Q: What does HSE06+D3 give for Bi3SbS2Se2Te2 in Pm, No. 6?
A: The enthalpy of mixing ΔH_mix from the Pm end members Sb2SSeTe and Bi2SSeTe is -0.193 meV atom⁻¹.